Q: What does DFT-HSE06 give for an O vacancy with added N near the interface of amorphous HfO2 on amorphous InGa3Zn2O8 (0.2 Å into the amorphous HfO2 from interface 1) (remark: one site in one model; one charge is only metastable; the glass itself may hold the carrier; includes a wider rearrangement of the stack; this method missed its lab check)?
A: The trap energy ET − EV for the +3/+2 transition, with respect to the a-InGa₃Zn₂O₈ valence band is 2.92 eV and the trap energy ET − EV for the +2/-1 transition, with respect to the a-InGa₃Zn₂O₈ valence band is 2.94 eV.

Q: What does HISS give for an O vacancy with added 2 H near the interface of amorphous Al2O3 on amorphous InGa3Zn2O8 (0.4 Å into the amorphous Al2O3 from interface 2) (remark: one site in one model; one charge is only metastable; includes a wider rearrangement of the stack; the same calculation in HSE06 missed its lab check)?
A: The trap energy ET − EV for the +2/+1 transition, with respect to the a-InGa₃Zn₂O₈ valence band is 6.71 eV and the trap energy ET − EV for the +2/0 transition, with respect to the a-InGa₃Zn₂O₈ valence band is 4.13 eV.